Calculated properties

When the gas-phase metathesis SnCl$_4$ + Al(N(CH$_3$)$_2$)3 → Sn(N(CH$_3$)$_2$)Cl$_3$ + Al(N(CH$_3$)$_2$)2Cl is calculated with ωB97X-D3(BJ), the r_Sn–N (new bond in product 1) is 1.98 Å, the Mayer bond order of the first product's new tin–nitrogen bond is 0.97, the charge on Sn in the first product from Hirshfeld population analysis is 0.58 e, the new Al–Cl bond length in the second product is 2.10 Å, the Al–Cl Mayer bond order in the second product (new bond) is 1.13 and the Hirshfeld charge of the aluminum atom in the second product is 0.57 e.